Computed values

r2SCAN meta-GGA run on Ruddlesden-Popper Ba2ZrO4 in I4/mmm, (101) surface, ending in half a plane of O over Ba, from the bulk band edges finished: electron affinity = 0.70 eV